Computed values

According to SevenNet-0 (machine-learned potential), ordered Mg0.5Zn0.5O (100) (P4/nmm) (9.0 Å film) has an E_surf of 1.79 J m⁻². At the SevenNet-l3i5 (machine-learned potential) level, Al2HfSc4 (11-20) (R-3m) (9.6 Å film) shows an E_surf of 1.05 J m⁻². At the LDA level, GaRuMg (110) (I4mm) (11.2 Å film) (remark: doubtful: it includes the strain energy of another functional's geometry) shows an E_surf of 1.71 J m⁻². According to HSE06, InZrSc (100) (I4mm) (6.6 Å film) (remark: doubtful: it includes the strain energy of another functional's geometry) has an E_surf of 1.55 J m⁻². At the LDA level, BiPbO2F (100) (P21/m) (12.3 Å film) (remark: doubtful: it includes the strain energy of another functional's geometry) shows an E_surf of 0.40 J m⁻². At the PET-MAD-S 1.6 (machine-learned potential) level, the (100) surface of FrAuSe (Cmcm) (3.6 Å film) shows an E_surf of 0.25 J m⁻². According to HISS, AlNi2P (010) (P21/c) (13.6 Å film) (remark: doubtful: it includes the strain energy of another functional's geometry) has an E_surf of 1.66 J m⁻². According to HISS, the (001) surface of LiPoO2Br (P21/m) (14.3 Å film) (remark: doubtful: it includes the strain energy of another functional's geometry) has an E_surf of 0.89 J m⁻². At the PBEsol level, In2Ca2SrGe (010) (Cmcm) (17.5 Å film) shows an E_surf of 0.45 J m⁻². According to HSE06, the (11-20) surface of Ba2Au2SnAs (P-6m2) (6.9 Å film) (remark: doubtful: it includes the strain energy of another functional's geometry) has an E_surf of 0.67 J m⁻². At the r2SCAN+rVV10 level, Pd7Cr3 (010) (C2/m) (7.7 Å film) (remark: not the ground state; doubtful: it includes the strain energy of another functional's geometry) shows an E_surf of 2.02 J m⁻². At the PBEsol+D3(BJ) level, dilithium metasilicate (110) (Cmc21) (9.3 Å film) (remark: doubtful: it includes the strain energy of another functional's geometry) shows an E_surf of 1.33 J m⁻².